Computed values

## cubic boron nitride, defect pair of C at the N position and C at the N position, charge +1, spin 1/2, about C2v symmetry, nucleus: B with 2 N at 1.51 Å and 2 C at 1.59 Å, 1.59 Å from the atom with the most spin
r²SCAN on HSE06 geometries results
remark: in a test radical the isotropic part was over 25% off the all-electron value
isotropic ¹¹B hyperfine coupling a: -6.48 MHz
axial ¹¹B hyperfine coupling b (A∥ = a + 2b): -1.38 MHz